AcOF (space group R-3m)
functional: r2SCAN
formation energy: -4.13 eV atom⁻¹

Ca<sub>3</sub>CO (space group Pnma)
functional: r2SCAN+rVV10
total magnetic moment per atom: 0.00 Bohr magnetons per atom

HfTi<sub>2</sub>O<sub>6</sub> (space group C2/m)
functional: HSE06
calculated bandgap energy: 4.50 eV

LaAgBi<sub>22</sub>Al<sub>8</sub>O<sub>48</sub> (space group Pm)
functional: r2SCANh
formation energy: -1.73 eV atom⁻¹

Mg<sub>5</sub>TeSe<sub>4</sub> (space group R3m), (01-12) surface
functional: r2SCAN+rVV10
surface formation energy: 0.69 J/m^2

Ba<sub>7</sub>Ag<sub>2</sub>Bi (space group Cmc2<sub>1</sub>)
functional: r2SCAN+rVV10
shear modulus G: 7 GPa
E: 19 GPa

MnTa<sub>3</sub>S<sub>6</sub> (space group P6<sub>3</sub>22)
functional: r2SCAN
shear modulus G: 55 GPa
E: 135 GPa

ZnSnP<sub>2</sub> (space group P-4m2)
functional: DD-RSH-CAM with spin-orbit coupling
calculated bandgap energy: 1.32 eV
expt.: ZnSnP2 (I-42d): band gap 1.66 eV (298 K, direct)

TlO(NO<sub>3</sub>) (space group Aem2)
functional: rev-vdW-DF2
density ρ: 5.39 g/cm^3
signed distance to the hull of all other phases (positive above): 98 meV atom⁻¹

Ti<sub>5</sub>N<sub>6</sub> (space group Cmmm)
functional: r2SCAN
volume: 10.0 Å³/atom

ZnAlSbTe (space group R3m)
functional: r2SCAN+rVV10
formation energy: -0.38 eV atom⁻¹

InAlS<sub>3</sub> (space group P6<sub>1</sub>), (10-10) surface
functional: r2SCAN
remark: perhaps lowered by a distortion
surface formation energy: 0.66 J/m^2

NaBiS<sub>2</sub> (space group I4<sub>1</sub>/amd)
functional: r2SCAN
total magnetic moment per atom: 0.00 Bohr magnetons per atom

Hg<sub>4</sub>CdTe<sub>5</sub> (space group Ima2)
functional: r2SCAN+rVV10
weighted surface energy of the Wulff shape: 0.16 J/m^2
degree of flatness of the equilibrium particle shape: 1.26
energy of formation of a 5 nm nanocrystal: -0.105 eV atom⁻¹

Mn<sub>2</sub>FeRh<sub>3</sub>Sb<sub>2</sub> (space group P-4m2), (111) surface
functional: r2SCAN
workfunction: 4.29 eV

CaAlSiBO<sub>6</sub> (space group C2)
functional: r2SCAN
density ρ: 3.57 g/cm^3
cohesive energy (E<sub>coh</sub>): 6.45 eV atom⁻¹